Calculated properties

In-Ga-Zn oxide (amorphous, 2:3:1 metal atomic ratio), O atom (bonded to 1 In and 2 Ga; 3.55 Å from the defect) at interstitial H (charge +1; as a hydroxyl; nearest metals Ga at 2.4 Å, Ga at 2.5 Å, Ga at 3.2 Å, Ga at 3.2 Å and In at 3.5 Å) by LAK on r2SCAN geometries (remark: such values missed their lab check; a learned potential made the glass; includes a lasting rearrangement of the glass) -> quadrupole coupling C_Q of ¹⁷O 4.81 MHz
amorphous In-Zn oxide (In:Zn = 1:5), O atom (of a hydroxyl; neighbours Zn at 1.97 Å (which has 5 O), Zn at 2.03 Å (5 O), Zn at 2.10 Å (5 O); H at 0.969 Å; 0.97 Å from the defect) at interstitial H (charge +1; as a hydroxyl; nearest metals Zn at 2.4 Å, Zn at 2.5 Å, Zn at 2.6 Å, Zn at 2.6 Å and Zn at 2.7 Å), 1 eV broadening, energy scale calibrated to ZnO's measured peak by r2SCAN with half a core hole (remark: not checked against measurements; a learned potential made the glass; includes a lasting rearrangement of the glass) -> peak cross-section of the O K-edge absorption (the only peak) 1.60 Mb
polar orthorhombic Hf$_{0.5}$Zr$_{0.5}$O$_{2}$ (space group 29) with cation-site Sc at 12.5% and compensating O vacancies on 3.12% of the O sublattice, uniform switching with polar-spacer interchange, (001) film, ε$_{biax}$ = -2%, one quasirandom Hf$_{14}$Zr$_{14}$Sc$_{4}$O$_{62}$ cell by r2SCAN+rVV10 (remark: the polar phase is strongly distorted) -> volume per cation site (at the transition state) 32.50 Å³, theoretical band gap (at the transition state) 4.16 eV
polar Pca2₁ phase of Hf$_{0.5}$Zr$_{0.5}$O$_{2}$ doped with C on 1.56% of anion sites and compensated by vacancies on 1.56% of O sites, relaxed lattice parameters and positions (zero stress), one Hf$_{16}$Zr$_{16}$CO$_{62}$ SQS, no configurational averaging by DFT (PBEsol) (remark: not checked against measurements) -> lattice constant a 5.221 Å, lattice constant b 5.053 Å, lattice constant c 5.078 Å
carborundum (SiC) (space group P6$_{3}$mc), tungsten on the silicon sublattice at the Si core of a basal 90° Shockley partial, 4H polytype, Burgers vector 1/3⟨1-100⟩, line along ⟨11-20⟩, glide plane (0001), core structure: glide set, with the single-period reconstruction, one defect per 12.3 Å of line by HSE06 on r2SCAN geometries (remark: not checked against measurements) -> transition level above the bulk valence band (0/-1, in the bulk) 3.13 eV
clean Ge(111)-2x2, adatom model, reaction SiH2Br2(g) → SiH2Br* + Br* (dissociative adsorption; SiH2Br goes to the Ge rest atom and Br to the Ge adatom) at an adatom and the nearest rest atom (bare Ge and bare Ge), 1.66 nm² supercell by r2SCAN+rVV10 (remark: this method missed its lab check on barriers) -> activation barrier (from the adsorbed state) 0.26 eV, transition-state energy (relative to the separated reactants) -0.18 eV, reverse barrier 1.13 eV, overall barrier (largest rise from any state to a later one) 0.26 eV
Cu (space group Fm-3m), randomly placed Ta atoms on Cu sites, 12.0 per 100 lattice sites, atoms at rest, averaged over directions by LDA + Kubo-Greenwood on PBEsol geometries -> residual resistivity 121 μΩ cm, residual resistivity per defect concentration 10 μΩ cm per % of sites
(111) surface of iridium with 25% of its fcc hollows occupied by oxygen in a 2×2 superstructure, C atom (bonded to 3 H and N) of intact adsorbed MeNH2, at a coverage of 0.98/nm² by PBEsol ΔSCF on r2SCAN+rVV10 geometries (remark: not checked against measurements) -> core-level C 1s binding-energy shift (relative to C bonded to 3 H and N in gaseous MeNH2, after adding the adsorbate-free surface's work function) -0.41 eV
gaseous ZnCl(NH2), name: amidochlorozinc by binary-encounter-Bethe (BEB) theory on G0W0 levels//ωB97X-D3(BJ) (remark: not checked against measurements) -> electron-impact ionization rate coefficient (Maxwellian electrons, kT = 2 eV) 2.1e-16 m³/s, electron-impact ionization rate coefficient (Maxwellian electrons, kT = 3 eV) 1.8e-15 m³/s, electron-impact ionization rate coefficient (Maxwellian electrons, kT = 5 eV) 1.2e-14 m³/s, electron-impact ionization rate coefficient (Maxwellian electrons, kT = 10 eV) 6.1e-14 m³/s
added chlorine atom in amorphous Mo$_{2}$C, in one cell, at the most stable site, with nearby atoms Mo 2.34, Mo 2.41, Mo 2.44, Mo 2.54, Mo 2.70, Mo 2.95, Mo 2.99 Å away by DFT (r2SCAN) (remark: a most stable site has a host atom moved to another place, and a lower one may have been missed; a learned potential made the glass) -> Bader charge of Cl -0.79 e, rough partial volume of Cl 15.0 Å³, largest displacement of a host atom (one of C) 2.90 Å
2H-aluminium nitride, Ga–Ca defect pair (GaAl–CaAl), charge 0, spin 1/2, about C1 symmetry, nucleus: Al with 4 N at 1.86 to 1.90 Å, 1.9 Å from the atom with the most spin by PBEsol on HSE06 geometries -> quadrupole coupling eQVzz/h of ²⁷Al 4.92 MHz, net spin on the atom (in its Voronoi cell) -0.001 electrons
hydrogen-terminated Si$_{0.5}$Ge$_{0.5}$(100) (2×1 reconstruction, one hydrogen atom at each end of every dimer), band of the Hf-N stretch of N bonded to two C and Hf (mixed with the rock of CH3 bonded to C; 2 modes per cell) at the reacting site after the step Si-H* + Hf(NEtMe)4 → Si-Hf(NEtMe)3* + HNEtMe, 1.2 nm² surface cell by DFT (PBEsol) (remark: not checked against measurements; one random arrangement of the alloy; the product may have lower forms) -> infrared intensity (per cell, field normal to the surface) 1.6 km/mol
Al$_{2}$SbAs (space group P$\bar{4}$m2), N-for-Sb substitution (NSb), alloy with an ordered atomic arrangement by DD-RSH-CAM -> distance from the N atom to its nearest neighbour, Al (charge 0) 2.02 Å, displacement of the N atom from the lattice site (charge 0) 0.01 Å
rock-salt magnesium monoxide, B–Al defect pair (BMg–AlMg), charge +1, spin 1/2, about Cs symmetry, nucleus: O with 1 Al at 1.91 Å and 4 Mg at 1.99 to 2.17 Å, 2.76 Å from the atom with the most spin, mean of 2 alike by PBEsol on HSE06 geometries (remark: the sign means little, as η is near 1) -> quadrupole coupling eQVzz/h of ¹⁷O -2.32 MHz
wurtzite CaO with 2 Zn on Ca sites in a 16-formula-unit supercell, single SQS, relaxed to zero stress by DFT (LDA) (remark: not checked against measurements; the wurtzite cell's phonons weren't tested) -> energy relative to the rock-salt phase 168.5 meV per formula unit
amorphous Ga-Zn oxide (Ga:Zn = 5:1), Ga atom (with a share of the trapped electrons; neighbours O at 1.87, 1.88 and 1.91 Å; nearest metal Ga at 2.43 Å; 2.99 Å from the defect) at interstitial H (charge -1; as a hydroxyl; nearest metals Ga at 2.4 Å, Ga at 2.5 Å, Ga at 2.8 Å, Ga at 3.0 Å and Ga at 3.2 Å) by DFT (r2SCAN) (remark: such values missed their lab check; a learned potential made the glass; metals trap two of the electrons; includes a lasting rearrangement of the glass) -> quadrupole coupling C_Q of ⁷¹Ga -20.9 MHz, field-gradient asymmetry η 0.64
Rh_i in amorphous MgAl$_{2}$O$_{4}$, in the +1 charge state, mean over the most stable site of each cell by DFT (r2SCAN) (remark: a learned potential made the glass) -> Bader charge of Rh 0.53 e, net spin moment 2 μB
GaAl$_{3}$P$_{4}$ (gallium aluminum phosphide) (space group P$\bar{4}$3m), C-for-P substitution (CP), alloy with an ordered atomic arrangement by r2SCAN with HSE06 band edges (remark: this method missed its lab check) -> highest stable charge 0.00 e, lowest stable charge -1 e
the aqueous cleavage of the Si-H bond of SiH2(OH)-H by OH⁻, 3 further explicit waters, etchant at 1 mol/L, associative path by ωB97M-V/SMD//B3LYP-D4 (remark: this method missed its lab check) -> electronic energy of the reactant complex relative to the separated reactants -73.3 kJ/mol, electronic energy of the first transition state relative to the separated reactants (Si-O forms and H transfer) -20.8 kJ/mol, electronic energy of the first intermediate relative to the separated reactants (adduct) -55.0 kJ/mol, electronic energy of the second transition state relative to the separated reactants (Si-H breaks) -15.6 kJ/mol, electronic energy of the second intermediate relative to the separated reactants (with the bond broken and a new group on the center) -45.8 kJ/mol, electronic energy of the third transition state relative to the separated reactants (H transfer) -37.2 kJ/mol
a-SnO$_{2}$, one Ar atom by r2SCAN on r2SCAN+rVV10 geometries (remark: not checked against measurements; a learned potential made the glass) -> solution energy at the lowest site (from the free gas, negative if bound, median over 5 cells) 2.18 eV
bare cubic TaN(100), distorted, C atom (bonded to 3 H and N; one of 8 alike) of intact adsorbed Hf(NMe2)4, coverage 0.65 per nm² by PBEsol ΔSCF on r2SCAN+rVV10 geometries (remark: not checked against measurements; the thin slab distorts; the surface is metastable, as it has a lower form; the slab is probably too thin, so it may be 0.4 eV off; the hole is probably overscreened in this small cell; a charge-transfer final state, so the main line may lie higher) -> core-level C 1s binding-energy shift (relative to C bonded to 3 H and N in gaseous Hf(NMe2)4, a mean over 8 such atoms, after adding the adsorbate-free surface's work function) -0.42 eV
amorphous Ga-Zn-O with Ga:Zn = 1:5, O atom (bonded to 4 Zn at 1.91 to 2.05 Å), defect-free quenched configuration #7 by LAK on r2SCAN geometries (remark: such values missed their lab check; a learned potential made the glass) -> quadrupole coupling C_Q of ¹⁷O -2.07 MHz
GaAs(110) with one OH on each top Ga and one H on each top As, etch step *Ga + *OH + HCl(g) + H2O(g) → *Ga-Cl + H2O(g) + H2O(g) (HCl turning OH into H2O, with H2O as the proton's relay), 1.35 nm² supercell by RPBE//r2SCAN+rVV10 (remark: not checked against measurements; a better way to the gas may need less; a higher saddle may lie on the way; a lower path may exist; the saddle covers only a later part of the step; the saddle may be that of another motion; the surface is metastable, as it has a lower form) -> overall barrier (largest rise from any state to a later one, desorption included) 0.48 eV
In-Ga-Zn oxide (amorphous, 3:2:1 metal atomic ratio), O atom (bonded to 2 In and 1 Ga; to 2 In and 2 Ga without the defect; 2.90 Å from the defect) at an O vacancy holding one H (charge +1; as H on metal; the missing O was bonded to 1 In, 2 Ga and 1 Zn; nearest metals Ga at 1.9 Å, In at 2.4 Å, Zn at 2.5 Å, Ga at 2.6 Å and Ga at 3.5 Å) by LAK on r2SCAN geometries (remark: such values missed their lab check; a learned potential made the glass) -> quadrupole coupling C_Q of ¹⁷O 1.66 MHz